DFT results

RbTlSnTe2 in C2/m was studied in r2SCAN+rVV10, where its mean Bader basin volume (Rb) equals 30.2 Å³, its mean Bader basin volume (Tl) equals 33.8 Å³, its mean Bader basin volume (Sn) equals 35.3 Å³ and its mean Bader basin volume (Te) equals 46.6 Å³.

CsScGeTe3 in P2_1/m was studied in r2SCAN+rVV10, where its mean Bader basin volume (Cs) equals 38.5 Å³, its mean Bader basin volume (Sc) equals 11.8 Å³, its mean Bader basin volume (Ge) equals 21.5 Å³ and its mean Bader basin volume (Te) equals 45.2 Å³.